Calculated properties

## α-oxygen (O), under 1.5 GPa
MACE-MPA-0+D3(BJ) (machine-learned potential) results
remark: without LO-TO splitting
ω_max(Γ): 1503 cm⁻¹

## Hf3Rh6Zn2Ga (Immm)
r2SCAN results
remark: without LO-TO splitting
ω_max(Γ): 204 cm⁻¹

## Zr2OS (P6_3/mmc)
MACE-MPA-0 (machine-learned potential) results
frequency of the lowest Γ-point optical mode (negative values denote imaginary frequencies): 64.03 cm⁻¹

## SrNiZnGa (R3m), in the SrAgZnGa lattice
HSE06 results
computed energy band gap: 0.00 eV

## LaRuRh2B (P4/mmm), in the ScRuRh2B lattice
PBEsol results
phonon-induced electrical resistivity parallel to the basal plane at 300 K: 13.85 μΩ·cm
phonon-limited resistivity along the c axis at 300 K: 10.84 μΩ·cm
electron-phonon coupling constant λ: 0.319
electron mean free path (EMFP) at 300 K: 11.41 nm

## Na2CaMgAs2 (P-4m2)
N12 results
computed E_g^dir: 0.890 eV

## CaAu5 (P6/mmm)
r2SCAN results
volume: 20.6 Å3/atom

## Cs2CaCd2S4 (C2/m), -1.2% uniaxial strain along [100]
PBEsol results
energy relative to the unstrained structure: 0.535 meV/atom
uniaxial stress (+ tensile, − compressive): -0.515 GPa